1. TaSi4C5 in P3m1: GFN1-xTB (tight binding) elastic stiffness c33 377.4 GPa, elastic stiffness c44 61.25 GPa